The initial uptake of tetrakis(dimethylamido)zirconium with no inhibitor on bare Cu(111) versus amorphous HfO2 with 6.7 OH per nm² (precursor at 10 Pa) was studied in transition-state theory on r2SCAN+rVV10 (no better than guessing on published processes) (remark: this method missed its lab check on sticking probabilities; first steps on ideal surfaces, not a film's selectivity; one patch of a glass that a learned potential made; this approach missed its lab check on selectivity; uptake on Cu(111) may be too high; uptake on HfO2 may be too high), where its log10 of the uptake rate on Cu(111) over that on HfO2 (150 °C) equals 0.0, its log10 of the uptake rate on Cu(111) over that on HfO2 (250 °C) equals 0.0 and its log10 of the uptake rate on Cu(111) over that on HfO2 (350 °C) equals 0.0.